prereaction complex for gas-phase formation of Al(CH3)2(PH2) and HCl from Al(CH3)2Cl and PH3 by protonolysis, spin multiplicity 1 by ωB97X-D3(BJ) => r(Al–Cl) of the scissile bond 2.16 angstrom, bond order (Mayer) of the Al–Cl bond broken on going from reactants to products 1.02, r(H–P) of the scissile bond 1.41 angstrom, bond order (Mayer) of the H–P bond broken on going from reactants to products 0.96, r_Al–P (bond formed during the reaction) 2.52 angstrom, Mayer bond order of the new Al–P bond made by the reaction 0.45
an intermediate of the gas-phase ligand exchange Sn(CH3)Cl + Al(CH3)3 → Sn(CH3)2 + Al(CH3)2Cl, singlet, with both the old and the new bonds by ωB97X-D3(BJ) => r_Al–Cl (bond formed during the reaction) 2.28 angstrom, Mayer bond order of the new Al–Cl bond made by the reaction 0.65
product complex of the gas-phase ligand exchange Ni(tmeda)Cl2 + Al(CH3)3 → Ni(tmeda)(CH3)Cl + Al(CH3)2Cl, triplet; tmeda: tetramethylethylenediamine by ωB97X-V => r_Al–Cl (bond formed during the reaction) 2.27 angstrom, Mayer bond order of the new Al–Cl bond made by the reaction 0.69
transition state of the gas-phase ligand exchange Ti(CH3)CpCl2 + Al(CH3)3 → Ti(CH3)2CpCl + Al(CH3)2Cl, step 1 of the 2-step path with 2S+1 = 1 by ωB97X-D3(BJ) => r_Al–Cl (bond formed during the reaction) 2.38 angstrom, Mayer bond order of the new Al–Cl bond made by the reaction 0.42